With LDA, we obtain for ScGeTe (space group P4/nmm) a theoretical electronic band gap of 0.00 eV.

Calculations on neutral antisite vanadium on the scandium sublattice in monoclinic scandium vanadate (space group P2/c) (48-atom supercell, elemental reference states) with r2SCAN yield a formation enthalpy of 3.59 eV.

Measurements on Al4C3 (R-3m) find a band gap of 3.0 eV (approximate value). Calculations on rhombohedral Al4C3 (space group R-3m) with PBE0 yield a theoretical largest E_g near the Fermi energy of 2.861 eV and a theoretical HOMO-LUMO energy gap ΔE_HL of 2.861 eV.

Calculations on Pb substituting for Cu in L11 PtCu (space group R-3m) (1 in 16) with r2SCAN+rVV10 yield an average DOS within approximately ±0.4 eV of the Fermi level of 0.470 states/eV per atom.